Sc2Co3Ge (No. 194) / r2SCAN / calculated energy band gap: 0.00 eV